Calculated properties

Compound	Symmetry	Case	Method	Remark	Result
gahnite (ZnAl₂O₄)	-	Pt at the Al position (Pt_{Al}), site fraction 1/8	DD-RSH-CAM	-	calculated largest eigenvalue gap in the neighborhood of the Fermi level 4.804 eV; calculated HOMO-LUMO gap 4.804 eV; net spin magnetic moment per cell 1 μB; largest local magnetic moment (spin contribution) 0.612 μB
Ba₄SeTe₃	Pmmm, No. 47	P at the Te position (P_{Te}) (site 2 of 2), site fraction 1/12	optB88-vdW	doubtful	calculated largest eigenvalue gap in the neighborhood of the Fermi level 1.859 eV; calculated HOMO-LUMO gap 0.000 eV
SrRuCoO6	P312	-	hybrid DFT (HSE06)	-	calculated largest eigenvalue gap in the neighborhood of the Fermi level 0.932 eV; calculated HOMO-LUMO gap 0.932 eV; largest local magnetic moment (spin contribution) 0.801 μB
P	-	substitutional Te (Te_{P}) in a sheet, site fraction 1/48	EV93	-	calculated largest eigenvalue gap in the neighborhood of the Fermi level 0.646 eV; calculated HOMO-LUMO gap 0.000 eV